DLPNO-CCSD(T)/CBS//B3LYP-D4 plus ωB97M-V/SMD solvation gives the aqueous reaction in which the HO2⁻ anion oxidizes the germanium–silicon bond of the SiGe model cluster GeH2(OH)-SiH3 (3 further explicit waters, etchant at 1 mol/L, multistep oxidation) (remark: this method missed its lab check; the change with temperature is unreliable; ωB97M-V's barriers for Ge and SiGe are far above those from measured etch rates) a log10(k_Eyring/s⁻¹) per bond at 80 °C with 1 mol/L etchant of 5.9.